compound & space group & case & functional & remark & result \\
\hline
CaMnCr4Se8 & F-43m & +0.5% uniaxial strain along [111] & r2SCAN & - & net spin moment 1.2 μB/atom \\
monoclinic Pt5Zn & C2/m & - & HSE06 & - & E_form -0.3 eV/atom \\
Ta2Si & I4/mcm & -1.2% biaxial strain in the (110) plane & PET-OMAD-S (machine-learned potential) & - & strain energy 5.246 meV atom⁻¹; average in-plane stress (tensile positive) -4.525 GPa \\
monoclinic Na3Mg2BiO6 & C2/m & - & r2SCAN & - & cell length a 5.426 Å; lattice parameter b 9.402 Å; unit-cell parameter c 5.700 Å; ρ_calc 5.086 g/cm3; average nearest-neighbour interatomic distance 2.188 Å; angle between the a and c axes of the conventional cell 108.4 ° \\
monoclinic Mg4STe3 & Cm & under biaxial strain of +2% in the (001) plane, other dimensions fixed & PBEsol+D3(BJ) & - & strain energy 6.705 meV atom⁻¹; average in-plane stress (tensile positive) 1.785 GPa \\
MnRu4Ga3 & R-3m & - & PBEsol & not the ground state & B0 237 GPa \\
tetragonal Mn3Pt2 & P4/mmm & - & PBEsol & not the ground state; doubtful & stiffness matrix element C13 161.0 GPa; stiffness matrix element C33 236.2 GPa; stiffness matrix element C44 114.0 GPa; largest single-site spin moment (m_max) 3.721 μ_B; VRH Poisson's ratio 0.305; aggregate compressional wave velocity VP 4.503 km s⁻¹ \\
Cu3Ga & Pm-3m & - & r2SCAN & - & average volume per atom 12 Å³/atom \\
tetragonal SrCuTeF & P4/nmm & - & HSE06 & - & calculated smallest valence-to-conduction band gap at the same k-point 2.560 eV \\
monoclinic AgCd2InSe4 & Cm & - & r2SCAN & - & min. optical phonon freq. at Γ (imag. as negative) 21.09 1/cm \\
Bi2Sb2SSeTe4 & Cm & -2% uniaxial strain along [001] & r2SCAN+D3(BJ) & without LO-TO splitting & highest-frequency Γ mode without LO–TO splitting 226 1/cm \\
Ti2RhAl8 & P4/mmm & - & r2SCAN & - & average volume per atom 16 Å³/atom \\
trigonal MgYAu2Zn2 & P-3m1 & - & PBEsol & - & min. optical phonon freq. at Γ (imag. as negative) 64.55 1/cm \\
rhombohedral LiAgPb2Br6 & R3 & - & MACE-MPA-0 (machine-learned potential) & - & E_form -1.1 eV/atom \\
trigonal RbCu3TeSe & P3m1 & - & PBEsol & doubtful & static relative permittivity 8 \\
orthorhombic strontium peroxide & Pna2_1 & in the CaO2 lattice & PBEsol & - & highest zone-center phonon frequency of the computed cell 1006 1/cm \\